Calculated properties

With DFT-r2SCAN, we obtain for zirconium substituting for hafnium (6-fold site) in Hf<sub>3</sub>Si<sub>2</sub> [P4/mbm] (with 8.33% zirconium) a density of states within about 0.4 eV of the Fermi level of 0.636 states/eV per atom.

With DFT-PBEsol, we obtain for neutral antisite nickel on the aluminum sublattice (next to 6 Al and 4 Ni) in Rh<sub>2</sub>Ni<sub>3</sub>Al<sub>10</sub> [P4/mmm] (30 atoms per supercell) a density of states within about 0.4 eV of the Fermi level of 0.449 states/eV per atom.

With DFT-r2SCAN, we obtain for nitrogen substituting for oxygen in AuInO<sub>2</sub> [R-3m] (with 7.14% nitrogen) a density of states within about 0.4 eV of the Fermi level of 0.258 states/eV per atom.

Calculations on platinum substituting for palladium in PdPb<sub>2</sub> [I4/mcm] (with 25% platinum) with DFT-PBEsol yield a density of states within about 0.4 eV of the Fermi level of 0.459 states/eV per atom.

Calculations on gallium substituting for silicon (site 4 of 4) in MoSi<sub>4</sub>C<sub>5</sub> [P3m1] (substituted fraction x = 1/16) with WC yield a density of states within about 0.4 eV of the Fermi level of 0.164 states/eV per atom.

With DFT-r2SCAN, we obtain for TiMoSe<sub>4</sub> [P-6m2] a density of states within about 0.4 eV of the Fermi level of 0.282 states/eV per atom.

With DFT (LDA), we obtain for CaPdPb [P-62m] a density of states within about 0.4 eV of the Fermi level of 0.438 states/eV per atom.

Calculations on tungsten substituting for niobium in NbMoS<sub>4</sub> [P-6m2] (+3% biaxial strain in the (0001) plane, 1/4 doping) with r2SCAN+D3(BJ)+SOC yield a density of states within about 0.4 eV of the Fermi level of 0.260 states/eV per atom.

With PW91, we obtain for Ni3GeSi2 [Pmmn] a density of states within about 0.4 eV of the Fermi level of 0.308 states/eV per atom.

With LAK, we obtain for MgZn2-type HfAl<sub>2</sub> a density of states within about 0.4 eV of the Fermi level of 0.306 states/eV per atom.

Calculations on a neutral hydrogen interstitial defect in Cu<sub>3</sub>Ga [P6<sub>3</sub>/mmc] (24 atoms per supercell) with DFT-PBE (remark: doubtful) yield a density of states within about 0.4 eV of the Fermi level of 0.262 states/eV per atom.

With DFT-PBEsol, we obtain for iron substituting for nickel (next to 8 Zn) in Ni<sub>5</sub>Zn<sub>2</sub>Al<sub>3</sub> [P4/mmm] (with 20% iron) a density of states within about 0.4 eV of the Fermi level of 0.560 states/eV per atom, a spin polarisation near the Fermi level of -16.78 %, a net spin moment of the cell of 2.325 μB and a largest spin moment on one atom of 2.507 μB.

With TPSS, we obtain for a neutral arsenic vacancy in SrPd<sub>2</sub>As<sub>2</sub> [I4/mmm] (25 atoms per supercell) a density of states within about 0.4 eV of the Fermi level of 0.452 states/eV per atom.

Calculations on boron substituting for germanium in GeSi<sub>2</sub>C<sub>2</sub>Sn [P3m1] (substituted fraction x = 1/4) with DFT (LDA) yield a density of states within about 0.4 eV of the Fermi level of 0.092 states/eV per atom.

Calculations on phosphorus substituting for sulfur in ordered NiSe<sub>0.5</sub>S<sub>0.5</sub> [P3m1] (substituted fraction x = 1/9) with DFT-PBEsol yield a density of states within about 0.4 eV of the Fermi level of 0.673 states/eV per atom.

With DFT-PBE, we obtain for PbGe [F-43m] a density of states within about 0.4 eV of the Fermi level of 0.196 states/eV per atom and a highest zone-centre vibration of the computed cell of 173.9 cm⁻¹.

Calculations on bismuth substituting for germanium in A15 niobium-germanium [Pm-3n] (with 12.5% bismuth) with RPBE (remark: doubtful) yield a density of states within about 0.4 eV of the Fermi level of 0.969 states/eV per atom.

Calculations on boron substituting for carbon (next to 1 Nb and 3 Si) in NbSi<sub>2</sub>C<sub>3</sub> [P3m1] (substituted fraction x = 1/12) with PW91 yield a density of states within about 0.4 eV of the Fermi level of 0.328 states/eV per atom.

Calculations on Pt<sub>2</sub>B [P6<sub>3</sub>/mmc] with WC yield a density of states within about 0.4 eV of the Fermi level of 0.516 states/eV per atom.

With SCAN, we obtain for P substituting for N (next to 3 Hf and 3 Zr) in HfZrTiN3 [P3m1] (16.7% P) a density of states within about 0.4 eV of the Fermi level of 0.344 states/eV per atom.

Calculations on Sc substituting for Lu in LuNi2 Laves phase [Fd-3m] (12.5% Sc) with DFT-PBE yield a density of states within about 0.4 eV of the Fermi level of 0.765 states/eV per atom.

Calculations on PtNi<sub>2</sub> [Immm] with r2SCAN+rVV10 yield a density of states within about 0.4 eV of the Fermi level of 1.076 states/eV per atom, a spin polarisation near the Fermi level of -70.91 % and a largest spin moment on one atom of 0.881 μB.

Calculations on Ru<sub>3</sub>IrO<sub>8</sub> [Pmmm] with LAK yield a density of states within about 0.4 eV of the Fermi level of 0.505 states/eV per atom.

With r2SCAN+SOC, we obtain for Ta<sub>3</sub>CN<sub>2</sub> [R32] a density of states within about 0.4 eV of the Fermi level of 0.429 states/eV per atom.